Simulation summary

At the DFT (PBEsol) level, MgY3Sn2 in P4/mmm shows an enthalpy of formation of -0.53 eV per atom.